Calculated properties

| crystal | space group | case | functional | remark | result |
|---|---|---|---|---|---|
| COOH(ad) on a Ru(10-15) slab preloaded with 1.8 acac ligands per nm² | - | 1.69 nm² cell, acac: acetylacetonate | rev-vdW-DF2 | - | total net Bader charge summed over the adsorbate atoms -0.39 e; adsorption-induced work function change 0.46 eV; highest adsorbate normal-mode frequency (harmonic approximation) 3519 cm^-1 |
| the reactant complex of the gas-phase ligand exchange WO2Cl2 + AlH(CH3)2 → WH(O)2Cl + Al(CH3)2Cl | - | singlet | PW6B95-D3(BJ)//ωB97X-D3(BJ) | not checked against measurements | ΔH(298 K) relative to separated reactants -150.0 kJ mol⁻¹ |
| homogeneous gas reaction in which HfI4 and GeH4 swap ligands to yield HfHI3 and GeH3I | - | - | transition-state theory with Eckart tunneling on ωB97M-V//ωB97X-D3(BJ) | not checked against measurements | log10 of the bimolecular rate constant in cm³/(molecule·s) at 100 °C (high-pressure limit) -31.1; log10 of the bimolecular rate constant in cm³/(molecule·s) at 200 °C (high-pressure limit) -27.3; log10 of the bimolecular rate constant in cm³/(molecule·s) at 300 °C (high-pressure limit) -24.9; log10 of the bimolecular rate constant in cm³/(molecule·s) at 400 °C (high-pressure limit) -23.1 |
| Co (cobalt metal) | P63/mmc, #194 | interstitial C (C_i) diffusion, FM, rate-limiting transition state for diffusion in the (001) plane, 6-fold Co coordination of C | RPBE | rough, from a coarse k-mesh | relaxation volume 8.2 Å^3 |
| Mn_2 on low-temperature (α) cristobalite SiO2(101), 4.9 F·nm⁻² | - | most stable cluster geometry obtained, surface reaction not included | HSE06+D3(BJ)//r2SCAN+rVV10 | the same calculation in r2SCAN+rVV10 missed its lab check; rests on an intact structure that is metastable against reacting with the surface | −E_form per atom of the adsorbed cluster, relative to isolated adatoms (positive = stable) 0.03 eV; reaction energy for cluster(N) → cluster(N−1) + isolated adatom, all adsorbed 0.06 eV; per-atom atomization energy of the supported cluster, to free atoms and the bare surface 0.34 eV |
| Ga2O3 in the amorphous phase | - | Ga atom (bonded to 4 O; 2.81 Å from the defect) at an O vacancy holding one H (charge +1; as H on metal; the missing O was bonded to 3 Ga; nearest metals Ga at 1.9 Å, Ga at 2.0 Å, Ga at 2.4 Å, Ga at 2.8 Å and Ga at 3.6 Å) | DFT (r2SCAN) | such values missed their lab check; a learned potential made the glass | quadrupole interaction constant C_Q of the ⁷¹Ga nucleus 6.3 MHz; electric field gradient asymmetry parameter 0.39 |
| the reaction NiO(iPr-dad)* → NiO* + iPr-dad* on Ni(111) | - | iPr-dad: 1,4-diisopropyl-1,4-diazabutadiene | rev-vdW-DF2 | this method puts whole depositions too far uphill | energy of reaction with all species adsorbed separately 0.82 eV |
| ZB gallium monoarsenide | - | Ru in an interstitial position (Ru_i), spin-polarized, total moment 1 μB at charge state +1 and 2 μB at charge state 0 | HISS | this method missed its lab check | E(+/0) - E_VBM 0.69 eV; E_CBM - E(+/0) 1.03 eV |
| amorphous In-Ga-Zn oxide (In:Ga:Zn = 1:4:1) | - | In atom (bonded to 5 O; to 6 O without the defect; 2.35 Å from the defect) at an O vacancy (charge +2; the missing O was bonded to 1 In, 2 Ga and 1 Zn; nearest metals Ga at 1.9 Å, Zn at 2.2 Å, In at 2.3 Å, Ga at 2.4 Å and Ga at 3.5 Å) | HSE06 on r2SCAN geometries | such values missed their lab check, which had only other elements; a learned potential made the glass; includes a lasting rearrangement of the glass | ¹¹⁵In quadrupole coupling C_Q (eQV_zz/h) 98 MHz |
| BN (boron nitride) | P63mc, #186 | wurtzite-type, sheared along [2-1-10] on (0001) with the remaining stresses relaxed to zero | DFT (PBEsol) | - | true (Cauchy) shear stress when sheared by 21% 60.7 GPa; true (Cauchy) shear stress when sheared by 24.5% 67.0 GPa; true (Cauchy) shear stress when sheared by 28% 71.6 GPa; true (Cauchy) shear stress when sheared by 29.8% 72.7 GPa; true (Cauchy) shear stress when sheared by 30.6% 72.4 GPa |
| hydroxylated monoclinic HfO2(001) surface (7.6 bridging OH/nm²) | - | C atom (in C7H11HfN; bonded to 3 H and N; one of 2 alike) of the adsorbed product of the step O-H* + O-Hf(C5H5)(NMe2)2* → (O)2Hf(C5H5)(NMe2)* + HNMe2 (earlier: HfCp(NMe2)3 binds at O-H and loses NMe2 as HNMe2), surface coverage 0.95 nm⁻² | PBEsol ΔSCF on r2SCAN+rVV10 geometries | its lab check passed, but had no case like this; the product may have lower forms | C 1s BE (vs. E_vac of the adsorbate-free surface, one-point calibration to experiment) 290.18 eV |
| CuCl2(001) | - | reaction Cu(NH2)* + Cl* → Cu vacancy + CuCl(NH2)(g) at a top Cu atom (originally bonded to 4 Cl), periodic surface cell, 1.67 nm² in area | rev-vdW-DF2//r2SCAN+rVV10 | not checked against measurements; a lower magnetic state may exist; its electronic state is in doubt | E_des of the etch product 2.78 eV |